Simulation summary

When KLi₂LaI₆ (No. 146) is calculated with MACE-MPA-0 (machine-learned potential), the VRH shear modulus G is 4.25 GPa, the E_VRH is 11.47 GPa, the C11 is 20.78 GPa, the C12 is 12.52 GPa, the C13 is 7.44 GPa and the C33 is 19.24 GPa.

When NaPSe₃ (No. 2) is calculated with DFT-PBEsol, the VRH shear modulus G is 5.15 GPa, the E_VRH is 14.07 GPa, the polycrystalline Poisson's ratio ν (Hill average) is 0.365, the longitudinal sound speed in the polycrystalline material is 2.515 km/s and the speed of sound (shear waves, polycrystal) is 1.159 km/s.

We ran SevenNet-0+D3(BJ) (machine-learned potential) on Zn₁₂SbAs₇O₂₄ (No. 1) and found that its VRH shear modulus G is 14.41 GPa, its E_VRH is 36.01 GPa, its maximum phonon frequency at Γ (simulation cell) is 751.6 cm-1, its E_mix (ref. Zn₃As₂O₆ and Zn₃Sb₂O₆, both P21/c) is 1.482 meV/atom, its polycrystalline Poisson's ratio ν (Hill average) is 0.249 and its longitudinal sound speed in the polycrystalline material is 3.095 km/s.

When Ti3Nb2C4 (C2/m) is calculated with PET-OMat-S (machine-learned potential), the VRH shear modulus G is 130.4 GPa, the E_VRH is 323.1 GPa, the polycrystalline Poisson's ratio ν (Hill average) is 0.239, the longitudinal sound speed in the polycrystalline material is 8.005 km/s, the speed of sound (shear waves, polycrystal) is 4.690 km/s and the Debye temperature (elastic) is 681.1 K.